Crystal  System  Method  Remark  Surface-normal component of the infrared intensity per cell [km/mol]
H-passivated Si(100)-2×1 surface made up of H–Si–Si–H dimers  band of the antisymmetric deformation of CH3 bonded to C (2 modes per cell) at the reacting site after the step Si-H* + Si(nPr)(OMe)3 → Si-Si(nPr)(OMe)2* + MeOH, 1.2 nm² cell  r²SCAN+rVV10  not checked against measurements; the product may have lower forms  3.3
α-cristobalite SiO2(101) with a single-silanol density of 4.9 nm⁻²  band of the bend of OH bonded to Si (the higher in wavenumber of 2 such; one mode per cell) at the reacting site after the step Hf-O-H* + InMe3 → Hf-O-InMe2* + CH4 (earlier: HfCl4 binds at O-H and loses Cl as HCl, then H2O replaces the grafted group's Cl with OH, releasing HCl (three times)), 1.6 nm² cell  rev-vdW-DF2  not checked against measurements; the product may have lower forms  85
hydroxylated monoclinic HfO2(001) slab carrying 7.6 bridging OH groups per square nanometer  band of the antisymmetric Hf-O stretch of O bonded to three Hf (mixed with the bend of OH bonded to two Hf; the highest in wavenumber of 3 such; one mode per cell) at the reacting site after the step O-H* + O-HfCl3* → (O)2HfCl2* + HCl (earlier: HfCl4 binds at O-H and loses Cl as HCl; one surface proton had also moved), 1.1 nm² cell  DFT (PBEsol)  not checked against measurements; the product may have lower forms  110
a-InGaZnO4 surface at a coverage of 6.9 OH/nm²  band of the Al-O stretch of O bonded to Al, Ga and In (mixed with the In-O stretch of O bonded to Al, Ga and In; the lower in wavenumber of 2 such; one mode per cell) at the reacting site after the step O-H* + O-AlMe2* → (O)2AlMe* + CH4 (earlier: AlMe3 monomer binds at O-H and loses Me as CH4), 1.2 nm² cell  DFT (PBEsol)  not checked against measurements; one small patch, and a learned potential made the glass; another conformer than in r2SCAN+rVV10; the product may have lower forms  0.1
(0001) surface of β-Si3N4 bearing 6.0 NH2 and 6.0 NH per square nanometer  band of the free N-H stretch of hydrogen-bonded NH2 bonded to Hf and Si (the lower in wavenumber of 2 such; one mode per cell) at the reacting site before the step N-H* + N-Hf(NH2)3* → (N)2Hf(NH2)2* + NH3 (earlier: HfCl4 binds at N-H and loses Cl as HCl, then NH3 replaces the grafted group's Cl with NH2, releasing HCl (three times)), 1.5 nm² cell  rev-vdW-DF2  not checked against measurements  2.5